| Compound | Space group | System | Method | Remark | Result |
|---|---|---|---|---|---|
| SiO$_{2}$(101) (α-cristobalite, 4.9 single silanols/nm²) | - | band of the torsion of CH3 bonded to C (one mode per cell) at the reacting site after the step O-H* + Si(nPr)Cl3 → O-Si(nPr)Cl2* + HCl, supercell cross-section 1.6 nm² | r2SCAN+rVV10 | such values missed their lab check in r2SCAN+rVV10; the product may have lower forms; less sure, as it couples to atoms that were held | harmonic wavenumber 300 cm⁻¹; harmonic wavenumber ν̃ of the deuterated analogue (D instead of H) 216 cm⁻¹ |
| otherwise H-covered Si(001)-2×1 | - | band of the Si-C stretch of CH3 bonded to Si (mixed with the wag of SiH2 bonded to C and Ge; one mode per cell) at the reacting site after the step SiH3CH3(g) → SiH2CH3* + H* (at the two atoms of one dimer (bare Ge and bare Ge)), 2.4 nm² cell | PBEsol | the product may have lower forms | harmonic wavenumber 697 cm⁻¹ |
| HfO$_{2}$ (hafnium oxide) | Pca2$_{1}$ | silicon–hydrogen defect pair ($\mathrm{Si_{Hf}}$–$\mathrm{H_{i}}$), charge -1, C1 symmetry, local vibrational mode: the 4th highest of 6, a bend or wag of H across its bond to Si | r²SCAN | its lab check passed, but had no case like this | harmonic wavenumber 887 cm⁻¹; harmonic wavenumber for ²⁸Si → ³⁰Si isotopic substitution at the Si atom of the defect 882 cm⁻¹; harmonic vibrational frequency with ¹⁸O substituted for ¹⁶O at an O site 1.64 Å from the defect Si atom 868 cm⁻¹ |
| amorphous Al$_{2}$O$_{3}$ with 7.2 OH/nm² | - | band of the Al-O stretch of OH bonded to Al (mixed with the bend of OH bonded to Al; motion of the slab's own bonds; the 2nd highest in wavenumber of 3 such; one mode per cell), supercell cross-section 1.1 nm² | r2SCAN+rVV10 | such values missed their lab check in r2SCAN+rVV10; one small patch, and a learned potential made the glass | harmonic wavenumber 785 cm⁻¹ |